Calculated properties

Crystal, System, Functional, Remark, Δ_rE for separately adsorbed species [eV]
reaction Pt(acac)* → Pt(CH3C(O)CHC(CH2)O)* + H* on Si-terminated PtSi(011) (axes b < a < c), acac: acetylacetonate, RPBE//rev-vdW-DF2, this method puts whole depositions too far uphill, -0.07
the reaction Ni(CO)4* → Ni(CO)3* + CO* on Si-terminated NiSi2(111), -, RPBE//rev-vdW-DF2, this method puts whole depositions too far uphill, 0.28
reaction MoH* + H* → Mo* + H2* on Mo/N-terminated β-Mo2N(001), -, rev-vdW-DF2, this method puts whole depositions too far uphill, 0.54
PF2O* → PF2* + O* on Mo(110), -, rev-vdW-DF2, not checked against measurements, -0.83